Relaxed structures from a DFT study of the gas-phase oxidative addition NiCl2 + SiHCl3 → NiH(SiCl3)Cl2

They can include metastable forms and fragments. Learned potentials proposed many of the starting structures.

A free molecule (5 Cl, 1 H, 1 Ni and 1 Si atoms, quintet), relaxed in ωB97X-D3(BJ):
8
pbc="F F F"
Ni 1.348 0.409 -0.649
Cl 2.536 -0.374 0.87
Cl 0.706 -0.108 -2.558
Cl -2.684 0.412 -0.528
Si -1.113 -0.341 0.508
Cl -1.182 0.293 2.434
Cl -1.113 -2.365 0.425
H 1.501 2.074 -0.502

The reactants' complex (5 Cl, 1 H, 1 Ni and 1 Si atoms, triplet), relaxed in ωB97X-D3(BJ):
8
pbc="F F F"
Ni 1.793 0.135 1.204
Cl 2.037 0.017 3.293
Cl 2.218 0.378 -0.863
Cl -0.515 -0.585 1.082
Si -1.126 -0.139 -0.863
H -0.295 -0.868 -1.815
Cl -3.037 -0.794 -0.945
Cl -1.076 1.857 -1.094

A free molecule (5 Cl, 1 H, 1 Ni and 1 Si atoms, quintet), relaxed in ωB97X-D3(BJ):
8
pbc="F F F"
Ni 1.586 0.121 -0.24
Cl 2.143 -1.756 -0.997
Cl 0.468 1.616 -1.316
Cl -1.946 -1.057 -1.225
Si -1.698 0.371 0.195
Cl -3.271 0.291 1.502
Cl -0.069 -0.311 1.4
H 2.786 0.724 0.681
